Computed values

formula  space group  system  method  on-site force constant of Cr (softest direction) [eV/Å²]  on-site force constant of Cr (intermediate direction) [eV/Å²]  on-site force constant of Cr (stiffest direction) [eV/Å²]
wurtzite AlN  P6$_{3}$mc, No. 186  $\mathrm{Cr_{Al}}$, charge -1, 4 unpaired electrons  r²SCAN  7.6  7.6  16.7